low-density a-InGaZnO4 (ρ = 5.24 g/cm³), O atom (bonded to 2 In and 1 Ga; 3.67 Å from the defect) at an O vacancy holding one H (charge +1; as H on metal; the missing O was bonded to 1 Ga and 2 Zn; nearest metals Ga at 1.6 Å, Zn at 2.0 Å, Zn at 2.1 Å, Zn at 3.4 Å and Ga at 3.6 Å) by r²SCAN (remark: not checked against measurements; a learned potential made the glass; without the cell's charged background, about 0.2 eV higher per unit of positive charge; with the core hole its sign may differ) -> initial-state O 1s core-level shift (CLS) from the mean O binding energy in the defect-free film -0.56 eV, initial-state oxygen 1s core-electron binding energy minus that of the same atom without the defect 0.06 eV